Computed values

[HSE06-D3//r²SCAN+rVV10] HBr adsorbed on hydroxylated tetragonal SrTiO3(001), SrO-terminated, with 3.3 OH bridging two Sr and 3.3 lattice OH per nm², coverage 0.83 per nm², reacted: split into Br (on Sr) and H (on O), 1 Br-H bond opened (remark: not checked against measurements; the real surface's reconstruction is left out; the surface is metastable, as it has a lower form; other products may be lower): reactive adsorption energy from the gas (negative if exothermic) = -2.44 eV
[RPBE-D3//r²SCAN+rVV10] SiHCl3/GaN(10-10), clean surface, coverage 1.01 per nm², reacted: split into SiHCl2 (on Ga and N) and Cl (on Ga), 1 Si-Cl bond opened (remark: not checked against measurements; other products may be lower): reactive adsorption energy from the gas (negative if exothermic) = -2.78 eV
[ωB97M-V//r²SCAN+rVV10] EtOH adsorbed on bare amorphous Al2O3, coverage 0.90 per nm², reacted: split into C2H5O (on Al) and H (on O), 1 O-H bond opened (remark: not checked against measurements; one small patch, and a learned potential made the glass; other products may be lower): reactive adsorption energy from the gas (negative if exothermic) = -2.20 eV
[ωB97M-V//r²SCAN+rVV10] WF6-adsorbed hydroxylated m-ZrO2 (001) surface, 7.5 bridging OH groups/nm², coverage 0.93 per nm², reacted: split into WOF5 (with O from the surface, on Zr) and F (on Zr), 1 W-F bond opened (remark: not checked against measurements; other products may be lower): reactive adsorption energy from the gas (negative if exothermic) = -2.05 eV